First-principles data

| Crystal | Symmetry | System | Functional | Density of states within about 0.2 eV of the Fermi level [states/eV per atom] |
|---|---|---|---|---|
| Hf2TiWN4 | P2/m | - | SCAN | 0.316 |
| FeB-type YNi | Pnma | -0.8% biaxial strain in the (001) plane | rSCAN | 0.695 |